Simulation summary

Q: What does DFT (r2SCAN) give for Cr3B2 [No. 127]?
A: The single-axis rms displacement u_rms (Cr, 298 K) is 0.051 Å and the single-axis rms displacement u_rms (B, 298 K) is 0.060 Å.

Task: estimate the r2SCAN+rVV10 result for C6H6N4S2 [No. 14].
Answer: single-axis rms displacement u_rms (C, 298 K) 0.142 Å, single-axis rms displacement u_rms (H, 298 K) 0.234 Å, single-axis rms displacement u_rms (N, 298 K) 0.159 Å and single-axis rms displacement u_rms (S, 298 K) 0.166 Å

Task: estimate the DFT (r2SCAN) result for La3Ta2N6 [I4/mmm].
Answer: single-axis rms displacement u_rms (La, 298 K) 0.072 Å, single-axis rms displacement u_rms (Ta, 298 K) 0.054 Å and single-axis rms displacement u_rms (N, 298 K) 0.090 Å

Q: What does DFT (r2SCAN) give for AlZr3N2 [No. 194]?
A: The single-axis rms displacement u_rms (Al, 298 K) is 0.094 Å, the single-axis rms displacement u_rms (Zr, 298 K) is 0.056 Å and the single-axis rms displacement u_rms (N, 298 K) is 0.063 Å.